First-principles data

At the ωB97X-D3(BJ) level, gaseous PH(iPr)⁺ (singlet, rearranged, cation of: hydrido(isopropyl)phosphorus) shows a Hirshfeld atomic charge of P of 0.42 e. According to scalar-relativistic LDA, an isolated pair of neutral Sb and Tl atoms (lowest electronic state found, relative to the separate atoms) (remark: not checked against measurements) has an interatomic potential at 0.4 Å of 8870.1 eV, an interatomic potential at 0.45 Å of 6214.4 eV, an interatomic potential at 0.5 Å of 4510.0 eV, an interatomic potential at 0.6 Å of 2538.5 eV, an interatomic potential at 0.7 Å of 1472.0 eV and an interatomic potential at 0.8 Å of 884.9 eV.